Simulation summary

[HSE06 with spin-orbit coupling] SnS (tin(II) sulfide) [Ama2, no. 40]: offset of the lowest direct bandgap above the fundamental bandgap (HSE06 hybrid functional with spin–orbit interaction) = 0.38 eV, spin–orbit lowering of the HSE06 gap Eg = 0.02 eV
[HSE06 with spin-orbit coupling] double perovskite Sr2AlSbO6: offset of the lowest direct bandgap above the fundamental bandgap (HSE06 hybrid functional with spin–orbit interaction) = 0.00 eV, spin–orbit lowering of the HSE06 gap Eg = 0.00 eV
[HSE06 with spin-orbit coupling] TlAsS2 [R-3, no. 148]: offset of the lowest direct bandgap above the fundamental bandgap (HSE06 hybrid functional with spin–orbit interaction) = 0.04 eV, spin–orbit lowering of the HSE06 gap Eg = 0.09 eV
[HSE06 with spin-orbit coupling] wurtz-stannite Cu2CdSiS4: offset of the lowest direct bandgap above the fundamental bandgap (HSE06 hybrid functional with spin–orbit interaction) = 0.00 eV, spin–orbit lowering of the HSE06 gap Eg = 0.01 eV
[HSE06 with spin-orbit coupling] La2SnS4 [Cc, no. 9]: offset of the lowest direct bandgap above the fundamental bandgap (HSE06 hybrid functional with spin–orbit interaction) = 0.05 eV, spin–orbit lowering of the HSE06 gap Eg = 0.06 eV
[HSE06 with spin-orbit coupling] InOI [Pmmn]: offset of the lowest direct bandgap above the fundamental bandgap (HSE06 hybrid functional with spin–orbit interaction) = 0.13 eV, spin–orbit lowering of the HSE06 gap Eg = 0.20 eV
[HSE06 with spin-orbit coupling] AgSb2Se3Cl [P21/m, no. 11]: offset of the lowest direct bandgap above the fundamental bandgap (HSE06 hybrid functional with spin–orbit interaction) = 0.12 eV, spin–orbit lowering of the HSE06 gap Eg = 0.07 eV
[HSE06 with spin-orbit coupling] NaAg2BiO4 [P2/c, no. 13]: offset of the lowest direct bandgap above the fundamental bandgap (HSE06 hybrid functional with spin–orbit interaction) = 0.24 eV, spin–orbit lowering of the HSE06 gap Eg = 0.00 eV
[HSE06 with spin-orbit coupling] Cs2Te3 [Cmc21]: offset of the lowest direct bandgap above the fundamental bandgap (HSE06 hybrid functional with spin–orbit interaction) = 0.00 eV, spin–orbit lowering of the HSE06 gap Eg = 0.06 eV
[HSE06 with spin-orbit coupling] AgAuBr2 [Pccm, no. 49]: offset of the lowest direct bandgap above the fundamental bandgap (HSE06 hybrid functional with spin–orbit interaction) = 0.50 eV, spin–orbit lowering of the HSE06 gap Eg = 0.06 eV
[HSE06 with spin-orbit coupling] ZnAl2SiP4 [P-42m]: offset of the lowest direct bandgap above the fundamental bandgap (HSE06 hybrid functional with spin–orbit interaction) = 0.11 eV, spin–orbit lowering of the HSE06 gap Eg = 0.01 eV
[HSE06 with spin-orbit coupling] LiPt2S3 [P63mc, no. 186]: offset of the lowest direct bandgap above the fundamental bandgap (HSE06 hybrid functional with spin–orbit interaction) = 0.10 eV, spin–orbit lowering of the HSE06 gap Eg = 0.09 eV
[HSE06 with spin-orbit coupling] GaGeTe (gallium germanium telluride) [R-3m, no. 166]: offset of the lowest direct bandgap above the fundamental bandgap (HSE06 hybrid functional with spin–orbit interaction) = 0.00 eV, spin–orbit lowering of the HSE06 gap Eg = 0.09 eV
[HSE06 with spin-orbit coupling] GeH [P63/mmc]: offset of the lowest direct bandgap above the fundamental bandgap (HSE06 hybrid functional with spin–orbit interaction) = 0.00 eV, spin–orbit lowering of the HSE06 gap Eg = 0.10 eV
[HSE06 with spin-orbit coupling] PbGeTeO6 [P312, no. 149]: offset of the lowest direct bandgap above the fundamental bandgap (HSE06 hybrid functional with spin–orbit interaction) = 0.35 eV, spin–orbit lowering of the HSE06 gap Eg = 0.15 eV
[HSE06 with spin-orbit coupling] CaCd2Sb2 [P-3m1, no. 164]: offset of the lowest direct bandgap above the fundamental bandgap (HSE06 hybrid functional with spin–orbit interaction) = 0.08 eV, spin–orbit lowering of the HSE06 gap Eg = 0.25 eV
[HSE06 with spin-orbit coupling] Li2BiInS4 [P2/c, no. 13]: offset of the lowest direct bandgap above the fundamental bandgap (HSE06 hybrid functional with spin–orbit interaction) = 0.46 eV, spin–orbit lowering of the HSE06 gap Eg = 0.13 eV
[HSE06 with spin-orbit coupling] CsKO [C2/m, no. 12]: offset of the lowest direct bandgap above the fundamental bandgap (HSE06 hybrid functional with spin–orbit interaction) = 0.06 eV, spin–orbit lowering of the HSE06 gap Eg = 0.00 eV
[HSE06 with spin-orbit coupling] HgZnSiTe4 [I-4, no. 82]: offset of the lowest direct bandgap above the fundamental bandgap (HSE06 hybrid functional with spin–orbit interaction) = 0.04 eV, spin–orbit lowering of the HSE06 gap Eg = 0.29 eV
[HSE06 with spin-orbit coupling] GaGeSe [R-3m, no. 166]: offset of the lowest direct bandgap above the fundamental bandgap (HSE06 hybrid functional with spin–orbit interaction) = 0.00 eV, spin–orbit lowering of the HSE06 gap Eg = 0.05 eV
[HSE06 with spin-orbit coupling] AlSb [F-43m]: offset of the lowest direct bandgap above the fundamental bandgap (HSE06 hybrid functional with spin–orbit interaction) = 0.46 eV, spin–orbit lowering of the HSE06 gap Eg = 0.23 eV
[HSE06 with spin-orbit coupling] Sn2SiS4 [P21, no. 4]: offset of the lowest direct bandgap above the fundamental bandgap (HSE06 hybrid functional with spin–orbit interaction) = 0.24 eV, spin–orbit lowering of the HSE06 gap Eg = 0.10 eV
[HSE06 with spin-orbit coupling] Cu2ZnSiTe4 [Pmn21, no. 31]: offset of the lowest direct bandgap above the fundamental bandgap (HSE06 hybrid functional with spin–orbit interaction) = 0.05 eV, spin–orbit lowering of the HSE06 gap Eg = 0.19 eV
[HSE06 with spin-orbit coupling] NaPd2S3 [P63mc, no. 186]: offset of the lowest direct bandgap above the fundamental bandgap (HSE06 hybrid functional with spin–orbit interaction) = 0.03 eV, spin–orbit lowering of the HSE06 gap Eg = 0.03 eV